Simulation summary

Within RPBE//rev-vdW-DF2, MoCl4 adsorbed on Mo(321) precovered with 5.4 Al per nm² (1.11 nm² cell) (remark: the same calculation in rev-vdW-DF2 missed its lab check on clean surfaces; it may split as it lands) is found to have an E_ads (negative if bound) of -2.69 eV.

Within r²SCAN+rVV10, BCl3 adsorbed on Ge(111), with one H on each top Ge atom (coverage 0.80 per nm², intact) (remark: not checked against measurements) is found to have an adsorption energy E_ads (negative = exothermic) of -0.25 eV.